Simulation summary

Task: estimate the r2SCAN result for the (112) surface of MgIn in P4/mmm.
Answer: surface energy 0.6 J/m²

Q: What does r2SCAN give for the (10-12) facet of CrVN2 in No. 164?
A: The surface energy is 2.3 J/m².

Task: estimate the r2SCAN+rVV10 result for the (51-2) facet of Mg3HgCd2Sb12 in No. 5 (remark: may be polar).
Answer: surface energy 0.5 J/m²

Q: What does r2SCAN give for the (21-30) facet of Dy3Ga2Sn3 in No. 189?
A: The surface energy is 1.0 J/m².

Q: What does r2SCAN give for the (310) facet of Y2MnO5 in No. 12?
A: The surface energy is 1.3 J/m².

Task: estimate the r2SCAN result for the (21-31) facet of titanium digermanide in No. 180.
Answer: surface energy 1.4 J/m²

Q: What does r2SCAN+rVV10 give for the (102) facet of AgCuHgGeTe4 in No. 82?
A: The surface energy is 0.4 J/m².

Q: What does r2SCAN+rVV10 give for the (210) surface of Ba2ZnTaO6 in Fm-3m?
A: The surface energy is 1.1 J/m².